DFT results

The reaction ZnEt2 → ZnEt* + Et* (dissociative adsorption) on monolayer MoS2, with one top S in 16 missing (1.40 nm² cell) was studied in rev-vdW-DF2//r2SCAN+rVV10 (remark: r2SCAN+rVV10 missed its lab check on barriers), where its activation barrier (from the adsorbed state) equals 1.18 eV, its transition-state energy (relative to the separated reactants) equals 0.64 eV and its overall barrier (largest rise from any state to a later one) equals 1.19 eV. the displacement of 2 H<sub>2</sub>O from [Ca(H<sub>2</sub>O)<sub>9</sub>]²⁺(aq) by SO<sub>4</sub>²⁻(aq) to form [Ca(SO<sub>4</sub>)(H<sub>2</sub>O)<sub>7</sub>](aq) (ligand, in any protonation state: sulfate) was studied in PBE0-D3(BJ)/SMD//B3LYP-D4 with no outer waters (remark: the same calculation in ωB97M-V/SMD missed its lab check; the method's mean absolute error on like measurements is 10.0 log units), where its log10 of the binding constant at 25 °C equals 10.8. The band of the C-H stretch of CH bonded to two C and Hf (5 modes per cell) at the reacting site after the step O-H* + (O)2Hf(C5H5)(NMe2)* → (O)3Hf(C5H5)* + HNMe2 (earlier: HfCp(NMe2)3 binds at O-H and loses NMe2 as HNMe2, then the grafted group loses NMe2 as HNMe2 to another O-H) on amorphous SiO<sub>2</sub> with 4.1 OH/nm² (1.5 nm² cell) was studied in PBEsol (remark: such values missed their lab check in r2SCAN+rVV10; one small patch, and a learned potential made the glass; the product may have lower forms), where its harmonic wavenumber (intensity-weighted mean) equals 3153 cm-1. Within DD-PBE0 on HSE06 geometries, Al on Zr's site next to C on O's site in monoclinic ZrO2 in P21/c (charge 0, spin 1/2, on the O site with 3 Zr at a mean 2.09 Å, about C1 symmetry, nucleus: Al with 3 O at 1.78 to 1.89 Å and 1 C at 1.95 Å, part of the defect, 1.95 Å from the atom with the most spin) (remark: this charge is never the stable one) is found to have a quadrupole coupling eQVzz/h of ²⁷Al of -14.5 MHz and a net spin on the atom (in its Voronoi cell) of 0.006 electrons. Within r2SCAN, a free-standing 0.78 nm thick (10-10) film of TaSi2 in P6222 (11 atomic layers, both faces Si-terminated and cut 0.66 Å above the next Si layer, 300 K, current along [1-210], by projection on atomic spheres) is found to have a share of the ballistic conductance (layer 7 from the top, Si) of 2.2 %, a share of the ballistic conductance (layer 8 from the top, Si) of 2.8 %, a share of the ballistic conductance (layer 9 from the top, Ta) of 24.9 %, a share of the ballistic conductance (layer 10 from the top, Si) of 2.7 % and a share of the ballistic conductance (layer 11 from the top, Si) of 10.3 %. A Zn atom (bonded to 4 O; to 5 O without the defect; 2.28 Å from the defect) at an O vacancy (charge +2; the missing O was bonded to 1 Ga and 3 Zn; nearest metals Zn at 2.1 Å, Zn at 2.3 Å, Zn at 2.5 Å, Ga at 3.1 Å and Zn at 3.3 Å) in amorphous Ga-Zn oxide (Ga:Zn = 1:2) was studied in LAK on r2SCAN geometries (remark: such values missed their lab check; a learned potential made the glass; includes a lasting rearrangement of the glass), where its quadrupole coupling C_Q of ⁶⁷Zn equals 18.6 MHz. the reaction 2 MoOCl4(g) + Si2H6(g) → MoSi2(s) + MoO2Cl2(g) + 3 Cl2(g) + 3 H2(g) was studied in ωB97M-V with measured sublimation enthalpies and rev-vdW-DF2's formation energy of the solid (remark: this method missed its lab check), where its reaction enthalpy at 298 K equals 2.58 eV. Within RPBE//rev-vdW-DF2, Ru(CO) adsorbed on Ru/Si-terminated CsCl-type RuSi(110) precovered with 8.2 SiCl per nm² (0.97 nm² cell) (remark: the same calculation in rev-vdW-DF2 missed its lab check on clean surfaces; the layer rearranges into a higher form than its reference, and a lower one may exist; the layer has a lower arrangement that the search missed; the search may have missed a lower arrangement of the layer; the layer is metastable) is found to have a formation energy (against Ru(s), CH4(g), H2O(g) and H2(g)) of -0.36 eV and a change in adsorption energy from the clean surface (positive if weaker) of -3.02 eV. the gas-phase dissociation GaCl2(hfac)⁺ → GaCl2⁺ + hfac (hfac: hexafluoroacetylacetonato) was studied in ωB97M-V//ωB97X-D3(BJ) (remark: not checked against measurements), where its dissociation energy at 0 K equals 2.38 eV. An osmium dopant on a titanium site (Os<sub>Ti</sub>) in rutile (titanium(IV) oxide) (charge -1, spin 1/2, about C2h symmetry, nucleus: Os with 6 O at 2.00 to 2.06 Å, part of the defect and with the most spin) was studied in HSE06, where its net spin on the atom (in its Voronoi cell) equals 0.781 electrons, its net s spin on the atom (in its PAW sphere) equals 0.039 electrons, its net p spin on the atom (in its PAW sphere) equals 0.006 electrons, its net d spin on the atom (in its PAW sphere) equals 0.779 electrons and its net f spin on the atom (in its PAW sphere) equals -0.005 electrons. Within HSE06 at r2SCAN's lattice, Zn on Ga's site next to interstitial Be in wurtzite GaN in P63mc (charge +1, Cs symmetry, local vibrational mode: the highest of 7) is found to have a harmonic wavenumber of 896 cm-1. near-interface N_O plus H in an a-HfO<sub>2</sub>/a-InGa<sub>3</sub>Zn<sub>2</sub>O<sub>8</sub> stack (2.3 Å into the amorphous InGa3Zn2O8 from interface 1) was studied in HISS (remark: one site in one model; the passivant doesn't stay bonded at the defect; includes a wider rearrangement of the stack; its depth differs with its charge; the same calculation in HSE06 missed its lab check), where its transition level above valence band of amorphous InGa3Zn2O8 (+6/+5) equals 1.23 eV and its transition level above valence band of amorphous InGa3Zn2O8 (+5/0) equals 2.46 eV.